Calculated properties

Crystal & Space group & Case & Theory & Remark & Result \\
\hline
In3GaNAs3 & No. 38 & - & PBEsol & without LO-TO splitting & ω_max(Γ) 438 cm⁻¹ \\
Al3Ga5Si4O20 & No. 1 & - & PBEsol & doubtful: the cell isn't fully relaxed & ε(0) 8 \\
Ge5Si2C & No. 35 & at 16 GPa & HSE06 & without LO-TO splitting & ω_max(Γ) 724 cm⁻¹ \\
ordered Ta0.5Nb2.5Co & No. 139 & - & HSE06 & without LO-TO splitting & ω_max(Γ) 241 cm⁻¹ \\